First-principles data

According to r2SCAN+rVV10//rev-vdW-DF2, adsorbed Al(C<sub>2</sub>H<sub>5</sub>)<sub>2</sub>(acac) on Ni<sub>2</sub>Al<sub>3</sub>(10-11) with Al termination (acac: acetylacetonate) (remark: the same calculation in rev-vdW-DF2 missed its lab check on binding energies) has a Gibbs free energy change on adsorption (harmonic) at 200 °C and 10 Pa of -1.41 eV, a Gibbs free energy change on adsorption (harmonic) at 300 °C and 10 Pa of -1.08 eV and a Gibbs free energy change on adsorption (harmonic) at 400 °C and 10 Pa of -0.75 eV.